First-principles data

wurtzite ZnO (P63mc), N on O's site, charge 0, spin 1/2, about Cs symmetry, nucleus: Zn with 3 O at 1.96 to 1.98 Å and 1 N at 2.01 Å, 2.01 Å from the atom with the most spin
functional: PBEsol on HSE06 geometries
remark: its structure isn't quite that of the measured centre; the isotropic part lacks core polarization
isotropic ⁶⁷Zn hyperfine coupling a: -5.42 MHz
axial ⁶⁷Zn hyperfine coupling b (A∥ = a + 2b): 5.36 MHz

InGaZnO4 (P2/m), Si on Ga's site next to a vacancy of Ga, Ga and Zn ordered in rows, charge -1, spin 1/2, about C1 symmetry, nucleus: Zn with 4 O at 1.97 to 2.00 Å, 2.0 Å from the atom with the most spin
functional: PBEsol on HSE06 geometries
remark: this charge is never the stable one; the isotropic part lacks core polarization
isotropic ⁶⁷Zn hyperfine coupling a: -13.7 MHz
axial ⁶⁷Zn hyperfine coupling b (A∥ = a + 2b): -2.68 MHz

diamond cubic Si (Fd-3m), Zn on Si's site next to interstitial O, charge -1, spin 1/2, about Cs symmetry, nucleus: Zn with 4 Si at 2.34 to 2.48 Å, part of the defect, 2.48 Å from the atom with the most spin
functional: DD-PBE0 on HSE06 geometries
remark: the isotropic part lacks core polarization
isotropic ⁶⁷Zn hyperfine coupling a: -9.60 MHz
axial ⁶⁷Zn hyperfine coupling b (A∥ = a + 2b): 10.8 MHz

4H-SiC (P63mc), Zn on Si's site, 4H polytype, charge +1, spin 3/2, on the hexagonal site of Si, about C3v symmetry, nucleus: Zn with 4 C at 2.06 to 2.08 Å, part of the defect, 2.06 Å from the atom with the most spin
functional: DD-PBE0 on HSE06 geometries
remark: the isotropic part lacks core polarization
isotropic ⁶⁷Zn hyperfine coupling a: -37.7 MHz
axial ⁶⁷Zn hyperfine coupling b (A∥ = a + 2b): -0.09 MHz

orthorhombic Si2N2O (disilicon dinitride oxide) (Cmc2_1), zinc on the silicon site, charge +1, spin 3/2, about C1 symmetry, nucleus: Zn with 1 O at 1.81 Å and 3 N at 1.92 to 1.97 Å, part of the defect, 1.97 Å from the atom with the most spin
functional: DD-PBE0 on HSE06 geometries
remark: not fully relaxed; the isotropic part lacks core polarization
isotropic ⁶⁷Zn hyperfine coupling a: -19.5 MHz
axial ⁶⁷Zn hyperfine coupling b (A∥ = a + 2b): 1.44 MHz